First-principles data

| Formula | System | Theory | Remark | Ba(film)–Ni(electrode) contacts per unit interface area [per nm²] | Shortest distance from a film barium atom to an electrode nickel atom [Å] | Average Ba(film)–Ni(electrode) bond length [Å] | Ba(film)–La(electrode) contacts per unit interface area [per nm²] | Shortest distance from a film barium atom to an electrode lanthanum atom [Å] | Average Ba(film)–La(electrode) bond length [Å] |
|---|---|---|---|---|---|---|---|---|---|
| P4mm BaTiO3(001) ferroelectric capacitor with NiO2-terminated LaNiO3(001) top and bottom electrodes in short circuit | 17 cation planes thick, ending in BaO, cubic perovskite LaNiO3 strained to fit the film, abrupt single-domain model, at the interface that the polarization points away from | r²SCAN+rVV10 | not checked against measurements | 25.4 | 3.37 | 3.37 | 6.4 | 3.74 | 3.74 |